Simulation summary

## ZnSe1−xTex (x = 0.3125)/In0.625Al0.1875Ga0.1875P heterojunction on Zn0.5Mg0.5Se(110)
HSE06 + SOC results
hole barrier from the first layer into the second: 0.0247 eV
theoretical first layer's gap: 1.86 eV
theoretical second layer's gap: 1.80 eV

## ZrGeTe4(010)/Li3Sb(110) interface
r2SCAN+rVV10 results
work of separation: 0.485 J/m²
shortest distance across: 2.57 Å
interface dipole: 0.0979 eV